Computed values

crystal & symmetry & case & functional & remark & result & measured \\
\hline
TiGeO4 & No. 14 & (001) surface, 9.8 Å film & HSE06 & - & electron affinity χ 4.21 eV & - \\
Ta2ZrC3 & No. 164 & point defect Ti(Ta), 1 in 8 & PBEsol & - & lattice parameter along the a axis 3.183 angstrom; unit cell dimension c 7.808 angstrom; average nearest-neighbor distance at the 6-coordinate dopant site 2.215 angstrom; volumetric strain based on volume per atom -0.612 % & - \\
Al2Sc3N5 & No. 12 & point defect Y(Sc) (site 2 of 2), 1 in 9 & SCAN & doubtful: it includes the strain energy of another functional's geometry & substitution energy E_sub 1.28 eV & - \\
GaSrGeH & No. 156 & - & PBEsol & - & lattice parameter along the a axis 4.214 angstrom; unit cell dimension c 4.879 angstrom & - \\
zincblende GaN & No. 216 & (110) surface, 6.4 Å film & r2SCAN & - & electron affinity χ 4.16 eV & GaN (P63mc): electron affinity = 4.1 eV \\
Mg2SnSiN4 & I-4 & Ga substituting for Si, 1 in 4 & PBEsol & - & calculated largest energy gap near the Fermi level 1.980 eV; calculated HOMO-LUMO energy gap ΔEHL 0.000 eV & - \\
Nb4TaN5 & No. 187 & - & optB88-vdW & - & mean density of states in a window of roughly ±0.4 eV centred on EF 0.149 states/eV per atom & - \\
MgCuAl2 & Cmcm & (001) surface, 14.1 Å film & BLYP & doubtful: it includes the strain energy of another functional's geometry & surface energy γ 0.95 J/m^2 & - \\
AlGaIn2N4 & No. 8 & (010) surface, 6.7 Å film & HSE06@PBE & - & calculated minimum direct energy gap 1.930 eV & - \\
Co2FeVN & No. 47 & - & optB88-vdW & doubtful: it includes the strain energy of another functional's geometry & formation energy referenced to the P4/mmm phases of VFe3N and VCo3N -15.74 meV/atom & - \\
SnCdS2 & No. 160 & two-dimensional crystal, 1 layer & PBE+D3(BJ) & - & me* 0.29 m_e & - \\
NiPd2IrSi2 & No. 156 & (11-20) surface, 4.0 Å film & PBE & - & work function φ 4.81 eV & - \\
GaScMgO4 & No. 160 & - & PBE & doubtful & direction-averaged hole mass mh (harmonic mean) 1.465 m_e & - \\
TiW & Pm-3m & neutral Ti vacancy, 32-atom cell & PW91 & - & mean density of states in a window of roughly ±0.4 eV centred on EF 1.052 states/eV per atom & - \\
Cr2Se2Te & No. 160 & two-dimensional crystal, 1 layer & LDA & - & magnetic moment per atom 1.20 μB per atom & - \\
Zn7HgSe8 & No. 6 & - & SevenNet-l3i5 (machine-learned potential) & - & E_form -0.63 eV atom⁻¹ & - \\